Computed values

crystal; system; functional; remark; H − H(separated reactants) at 298 K [kJ mol⁻¹]
the product complex of the gas-phase ligand exchange Pt(acac)2 + BCl3 → Pt(acac)Cl + BCl2OC(CH3)(CHC(CH3)(O)); "singlet; acac: acetylacetonate"; r²SCAN-D4//ωB97X-D3(BJ); not checked against measurements; -127.0
reactant-side complex (gas-phase protolysis, Nb(CH3O)Cl4 + CH3OH → Nb(CH3O)2Cl3 + HCl); spin singlet; PW6B95-D3(BJ)//ωB97X-D3(BJ); not checked against measurements; -78.8
product complex of the gas-phase protolysis Sc(Me-amd)Cp2 + CH3OH → Sc(CH3O)Cp2 + HMe-amd; "singlet; HMe-amd: N,N'-dimethylacetamidine, Me-amd: N,N'-dimethylacetamidinate"; PBE0-D3(BJ)//ωB97X-D3(BJ); not checked against measurements; -82.6
reactant complex of the gas-phase protolysis Ir(acac)(CO)2 + CH3CH(CH3)OH → Ir(CH3CH(CH3)O)(CO)2 + Hacac; "singlet; Hacac: acetylacetone (enol), acac: acetylacetonate"; PBE0-D3(BJ)//ωB97X-D3(BJ); not checked against measurements; -24.0